At the DFT (r2SCAN) level, Cu2GeS3 [Imm2] (at 300 K) shows a cubic forces at classical thermal displacements percent of harmonic of 22, a four phonon percent of heat carrying phonons scattering of 12 and a tunnelling percent of conductivity of 2.

According to r2SCAN+rVV10, 1T-HfS2 [P-3m1] (at 600 K) has a cubic forces at classical thermal displacements percent of harmonic of 24, a four phonon percent of heat carrying phonons scattering of 11 and a tunnelling percent of conductivity of 2.

According to r2SCAN+rVV10, defect chalcopyrite Ga2MgSe4 (at a temperature of 300 K) has a cubic forces at classical thermal displacements percent of harmonic of 18, a four phonon percent of heat carrying phonons scattering of 7 and a tunnelling percent of conductivity of 1.

According to DFT (r2SCAN), In2BaO4 [No. 62] (at a temperature of 600 K) has a cubic forces at classical thermal displacements percent of harmonic of 24, a four phonon percent of heat carrying phonons scattering of 7 and a tunnelling percent of conductivity of 18.

At the r2SCAN+rVV10 level, Ge2S3 [No. 62] (at a temperature of 300 K) shows a cubic forces at classical thermal displacements percent of harmonic of 15, a four phonon percent of heat carrying phonons scattering of 6 and a tunnelling percent of conductivity of 5.

At the r2SCAN+rVV10 level, ZrS2 [No. 166] (at a temperature of 300 K) shows a cubic forces at classical thermal displacements percent of harmonic of 17, a four phonon percent of heat carrying phonons scattering of 9 and a tunnelling percent of conductivity of 1.

According to DFT (r2SCAN), AlScCaSiO6 [No. 14] (at a temperature of 600 K) has a cubic forces at classical thermal displacements percent of harmonic of 20, a four phonon percent of heat carrying phonons scattering of 15 and a tunnelling percent of conductivity of 32.

At the r2SCAN+U level, Pt3MnO6 [No. 65] (at a temperature of 600 K) shows a cubic forces at classical thermal displacements percent of harmonic of 17, a four phonon percent of heat carrying phonons scattering of 11 and a tunnelling percent of conductivity of 2.

At the r2SCAN+U level, RuFeBa2O6 [No. 225] (at a temperature of 300 K) shows a cubic forces at classical thermal displacements percent of harmonic of 17, a four phonon percent of heat carrying phonons scattering of 7 and a tunnelling percent of conductivity of 7.

According to DFT (r2SCAN), half-Heusler BiNiLu (at a temperature of 300 K) has a cubic forces at classical thermal displacements percent of harmonic of 15, a four phonon percent of heat carrying phonons scattering of 7 and a tunnelling percent of conductivity of 1.

According to DFT (r2SCAN), VPrO4 [No. 141] (at a temperature of 600 K) has a cubic forces at classical thermal displacements percent of harmonic of 20, a four phonon percent of heat carrying phonons scattering of 14 and a tunnelling percent of conductivity of 9.

According to DFT (r2SCAN), VLa2LiO6 [No. 2] (at a temperature of 600 K) has a cubic forces at classical thermal displacements percent of harmonic of 22, a four phonon percent of heat carrying phonons scattering of 11 and a tunnelling percent of conductivity of 27.

According to DFT (r2SCAN), InCuY2S4 [No. 63] (at a temperature of 300 K) has a cubic forces at classical thermal displacements percent of harmonic of 20, a four phonon percent of heat carrying phonons scattering of 23 and a tunnelling percent of conductivity of 18.

According to DFT (r2SCAN), Ca2MgF6 [P42/mnm] (at 600 K) has a cubic forces at classical thermal displacements percent of harmonic of 29, a four phonon percent of heat carrying phonons scattering of 21 and a tunnelling percent of conductivity of 32.

At the DFT (r2SCAN) level, CuLaO2 [No. 194] (at a temperature of 600 K) shows a cubic forces at classical thermal displacements percent of harmonic of 28, a four phonon percent of heat carrying phonons scattering of 25 and a tunnelling percent of conductivity of 4.

According to DFT (r2SCAN), Pd2Y2O5 [No. 84] (at a temperature of 300 K) has a cubic forces at classical thermal displacements percent of harmonic of 16, a four phonon percent of heat carrying phonons scattering of 8 and a tunnelling percent of conductivity of 6.

According to r2SCAN+rVV10, BaSrAg2P2 [P-3m1] (at 300 K) has a cubic forces at classical thermal displacements percent of harmonic of 20, a four phonon percent of heat carrying phonons scattering of 12 and a tunnelling percent of conductivity of 3.

At the r2SCAN+rVV10 level, SnIn2ZnSb4 [No. 121] (at a temperature of 600 K) shows a cubic forces at classical thermal displacements percent of harmonic of 27, a four phonon percent of heat carrying phonons scattering of 30 and a tunnelling percent of conductivity of 3.

At the r2SCAN+rVV10 level, CsGdMnSe3 [Cmcm] (at 300 K) shows a cubic forces at classical thermal displacements percent of harmonic of 21, a four phonon percent of heat carrying phonons scattering of 13 and a tunnelling percent of conductivity of 5.

At the DFT (r2SCAN) level, Zn2GeSiN4 [No. 121] (at a temperature of 300 K) shows a cubic forces at classical thermal displacements percent of harmonic of 13, a four phonon percent of heat carrying phonons scattering of 3 and a tunnelling percent of conductivity of 0.00.

At the DFT (r2SCAN) level, InAsO3 [No. 160] (at a temperature of 300 K) shows a cubic forces at classical thermal displacements percent of harmonic of 15, a four phonon percent of heat carrying phonons scattering of 13 and a tunnelling percent of conductivity of 2.

At the DFT (r2SCAN) level, Zn3HgS4 [No. 31] (at a temperature of 300 K) shows a cubic forces at classical thermal displacements percent of harmonic of 22, a four phonon percent of heat carrying phonons scattering of 20 and a tunnelling percent of conductivity of 3.

According to r2SCAN+rVV10, InSiTe3 [No. 162] (at a temperature of 600 K) has a cubic forces at classical thermal displacements percent of harmonic of 26, a four phonon percent of heat carrying phonons scattering of 12 and a tunnelling percent of conductivity of 13.

At the DFT (r2SCAN) level, Mg2OS [No. 59] (at a temperature of 600 K) shows a cubic forces at classical thermal displacements percent of harmonic of 20, a four phonon percent of heat carrying phonons scattering of 22 and a tunnelling percent of conductivity of 13.